* Al3Sc (Pm-3m), migration of the Al vacancy, diffusion of the material's own atoms: r²SCAN relaxation volume (in the lowest state) -0.7 Å³, relaxation volume (at the transition state) 2.7 Å³
* B20 CoSi, S_{Co}: PBEsol (remark: not checked against measurements) relaxation volume 9.0 Å³, slope of the formation energy with tensile biaxial strain in the (001) plane (minimum over orientations) -190 meV/%, slope of the formation energy with tensile biaxial strain in the (001) plane (maximum over orientations) -150 meV/%, slope of the formation energy with tensile strain under uniaxial stress along [100] (minimum over orientations) -69 meV/%, slope of the formation energy with tensile strain under uniaxial stress along [100] (maximum over orientations) -41 meV/%
* c-Si, Ge_{i}, most stable configuration of each charge state: HSE06 relaxation volume (charge 0) 15.3 Å³, slope of the formation energy with tensile biaxial strain in the (001) plane (charge 0, minimum over orientations) -150 meV/%, slope of the formation energy with tensile biaxial strain in the (001) plane (charge 0, maximum over orientations) -102 meV/%, slope of the formation energy with tensile strain under uniaxial stress along [110] (charge 0, minimum over orientations) -130 meV/%, slope of the formation energy with tensile strain under uniaxial stress along [110] (charge 0, maximum over orientations) -11 meV/%
* α-quartz SiO2 (P3221), interstitial F next to interstitial H, in its lowest form at each charge: DD-r2SCAN (remark: not checked against measurements) relaxation volume (charge +1, Fermi level at the valence band top) 8.6 Å³, relaxation volume (charge +1, Fermi level at the conduction band bottom) 29.3 Å³